First-principles data

r2SCAN+D3(BJ)-ATM predicts that a 2D sheet of ordered In0.5Ga0.5Te (P6_3mc, #186) (number of layers: 2) (remark: doubtful) has a CBM depth below vacuum of 3.92 eV.